formula, space group, functional, remark, result
Rb₃Dy₃US₈, "R3̄m, no. 166", r2SCAN+rVV10, 4f levels left out, E_above_hull 10 meV per atom; density ρ 4.79 g/cm^3; net moment of the non-4f electrons 0.00 μB per formula unit; ΔHf (incl. SOC) -2.081 eV per atom
TlNiInBr₆, "P312, no. 149", r2SCAN+U+rVV10, -, net magnetic moment μ 0.00 μB/atom
Ba₂SrOs₃O₁₂, "R3̄m, no. 166", r2SCAN meta-GGA, -, net magnetic moment μ 0.00 μB/atom
SrPt₂Ge₂, "I4/mmm, no. 139", r2SCAN meta-GGA, -, minimum platinum–germanium bond distance d_min 2.51 Å; minimum strontium–germanium bond distance d_min 3.35 Å; minimum strontium–platinum bond distance d_min 3.37 Å
TiNbP, "Pnma, no. 62", r2SCAN meta-GGA, -, "ħω_p (intraband, unscreened) 2.79 eV; lowest bare plasma energy over all polarisations 2.61 eV; lowest plasmon frequency 20.54 eV; solar absorptance αs (opaque) 41 %; luminous transmittance T_lum for a 10 nm thin film 20 %; hyperbolic bandwidth 0.00 eV"
CaAg8Bi3, P3m1, r2SCAN meta-GGA, -, cell volume per atom 21.7 A^3/atom
PrIr2B2, Fddd, r2SCAN meta-GGA, -, ΔHf -0.82 eV per atom
ZrTiNb₂, "P4mm, no. 99", r2SCAN meta-GGA, -, DOS at the Fermi level 1.33 per eV per atom
EuRu(PO₄)₂, "C2/m, no. 12", r2SCAN meta-GGA, -, minimum phosphorus–oxygen bond distance d_min 1.52 Å; minimum ruthenium–oxygen bond distance d_min 1.95 Å; minimum europium–oxygen bond distance d_min 2.47 Å
CuScS2, C2/m, r2SCAN meta-GGA, -, hole effective mass along the b axis 0.27 m_0; mh* (⊥ bc plane) 0.82 m_0; hole mass parallel to the c-axis 1.3 m_0
DyYO₂(CN₂), "P3m1, no. 156", r2SCAN shifted to the HSE06 gap, -, long-wavelength refractive index 1.95; high-frequency dielectric constant 3.79; index of refraction at 589 nm 1.98; static electronic birefringence 0.321; optical anisotropy Δn (589 nm) 0.350; V-number 38
LuNiSi2, Cmcm, r2SCAN meta-GGA, -, modulus of rigidity (G) 68.7 GPa; E 177 GPa; Poisson coefficient 0.29; density ρ 7.81 g/cm^3; K 137 GPa; universal elastic anisotropy index 0.36
Ag2CdSiSe2S2, Fmm2, r2SCAN meta-GGA, -, linear pressure coefficient of Eg 45.6 meV/GPa; computed V(dE_g/dV) -2.66 eV; computed V(∂Eg^dir/∂V) -2.59 eV; K 58.5 GPa
Ba₄Nb₂TeO₁₂, "R3m, no. 160", r2SCAN shifted to the HSE06 gap, -, direct absorption edge (α = 1 μm⁻¹) 4.60 eV; computed excess of the optical onset over the energy gap 0.16 eV; direct absorption edge (α = 10 μm⁻¹) 5.23 eV; α at 589 nm (direct transitions only) 0.00 per μm; limiting efficiency of a 0.5-micrometre-thick solar cell based on the direct absorption spectrum 0.0 %
SrPd₆Al₁₂, "R3̄m, no. 166", r2SCAN meta-GGA, -, ΔHf -0.63 eV per atom
NaTl(SO₄)₂, "C2/m, no. 12", r2SCAN meta-GGA, -, electron effective mass 1.30 m_0
BaPtSnSi2, I4mm, r2SCAN meta-GGA, -, color coordinate L* 76; redness (a*) 0.00; b* (CIELAB color) -2; CIELAB chroma C* 2
Ta₂MnCoIr₂Zn₂, "P4̄m2, no. 115", r2SCAN meta-GGA, -, d(log moment)/d(log volume) 0.98; K 205 GPa
Hf₂Ti₂Nb₃, "R3̄m, no. 166", r2SCAN meta-GGA, -, ΔHf 0.07 eV per atom
V₆PdSi, "Pm3̄, no. 200", r2SCAN meta-GGA, -, second-order elastic constant C11 354 GPa; second-order elastic constant C12 132 GPa; second-order elastic constant C44 81.1 GPa
Pt₂TaGa, "P6₃/mmc, no. 194", r2SCAN meta-GGA, -, DOS at the Fermi level 0.62 per eV per atom
C₁₁H₁₂BrClN₂O₂, "P1̄, no. 2", HSE06 hybrid DFT, -, computed minimum direct band gap 3.86 eV; computed Eg (with SOC) 3.85 eV
CaYMg₆, "Amm2, no. 38", r2SCAN meta-GGA, -, ΔHf -0.06 eV per atom
Pd₃Pt₂Zn, "Cmmm, no. 65", r2SCAN meta-GGA, -, intraband plasma frequency 5.38 eV; root-mean-square Fermi velocity 4.31 ×10⁵ m/s; figure of merit ρ0λ 8.70 ×10⁻¹⁶ Ω m²; minimum unscreened plasma frequency 4.69 eV; largest principal plasma frequency 6.31 eV; ρλ along the most favorable axis 6.45 ×10⁻¹⁶ Ω m²